Calculated properties

| crystal | space group | functional | B$_0$ [GPa] |
|---|---|---|---|
| Sr6HfSe8 | Fm-3m | r2SCAN | 41 |
| K2 Se3 Sn1 | #2 | r²SCAN+rVV10 | 17 |
| perovskite LuGaO$_3$ | #62 | r2SCAN | 208 |
| Ni1 Sn1 Zn1 | #216 | r²SCAN+rVV10 | 114 |
| Ga2 Mn6 Sn4 Tm1 | #191 | r2SCAN | 68 |
| Ca2 Se3 Y1 | #164 | r²SCAN+rVV10 | 64 |
| Bi1 O7 Ti8 | #65 | r2SCAN | 165 |
| Al1 Fe7 | #229 | r2SCAN | 173 |